DFT results

compound, symmetry, lab value, method, result
tetragonal titanium(IV) oxide, I4/mmm, TiO2 (phase not stated): band gap = 3.05 eV (above 800 K), HSE06, calculated bandgap 4.97 eV
rhombohedral Na2Cd4S5, R3m, -, r2SCANh, calculated direct band gap 1.87 eV; density 4.11 g/cc; energy relative to competing phases 61 meV/atom